Computed values

crystal, system, functional, remark, Marcus capture barrier (electron capture at charge 0) [eV]
silicon, "F–vacancy complex (F_i–V_Si), total magnetic moment 1 μB for q = 0 and 2 μB for q = -1", DD-r²SCAN, "a lower electronic state was found; the spin is unsure; such barriers missed their lab check, and real ones can be far lower", 0.01
monoclinic hafnium oxide, "Ni atom occupying a Hf lattice site (Ni_Hf), total magnetic moment 2 μB for q = 0 and 1 μB for q = -1", HISS, "the spin is unsure; a lower electronic state was found; such barriers missed their lab check, and real ones can be far lower", 2.12